Calculated properties

Bi3Sb5 [Cm, No. 8], Cm configuration, 58% heteroatomic pairs by DFT (r2SCAN) (remark: doubtful: it includes the strain energy of another functional's geometry) -> formation energy per atom 0.0 eV per atom
NaBiSn2O6 [P4/mmm, No. 123] by DFT (PBEsol) -> formation energy per atom -1.5 eV per atom
Sb2S2Te [I4_1md, No. 109] by rev-vdW-DF2 -> formation energy per atom -0.1 eV per atom
HgBe3S4 [Cm, No. 8] by DFT (PBE) -> formation energy per atom -0.7 eV per atom
K4SrSe2F2 [P4/mmm, No. 123] by PBE+D3(BJ) -> formation energy per atom -1.7 eV per atom
LaCoPtSi2 [I-4m2, No. 119] by DFT (PBEsol) -> formation energy per atom -0.9 eV per atom
VCrP8 [C2, No. 5] by DFT (PBE) (remark: doubtful: it includes the strain energy of another functional's geometry) -> formation energy per atom -0.3 eV per atom
MnFe3Pd4 [I4/mmm, No. 139] by PET-OMat-S (machine-learned potential) -> formation energy per atom -0.1 eV per atom
germanium nitride (Ge3N4) [I-43d, No. 220] by rSCAN (remark: doubtful: it includes the strain energy of another functional's geometry) -> formation energy per atom -0.1 eV per atom [lab value: Ge3N4 (phase not stated): formation enthalpy -65.3 kJ/mol (298 K)]
In3AlN4 [P3m1] by DFT (PBEsol) -> formation energy per atom -0.3 eV per atom
SrSc2ZrO6 [R32] by revPBE (remark: doubtful: it includes the strain energy of another functional's geometry) -> formation energy per atom -3.1 eV per atom
Ti3Co2Al2 [C2/m] by MACE-MPA-0 (machine-learned potential) -> formation energy per atom -0.4 eV per atom
ZrTi4N5 [I4/m] by MACE-MPA-0 (machine-learned potential) -> formation energy per atom -1.7 eV per atom
Ta2GeSn [P3m1] by WC (remark: doubtful: it includes the strain energy of another functional's geometry) -> formation energy per atom 0.6 eV per atom
Sn3Si5C4 [P3m1, No. 156] by PET-OMat-S (machine-learned potential) -> formation energy per atom 0.5 eV per atom
MnAuNiIn [F-43m, No. 216] by revPBE (remark: doubtful: it includes the strain energy of another functional's geometry) -> formation energy per atom 0.0 eV per atom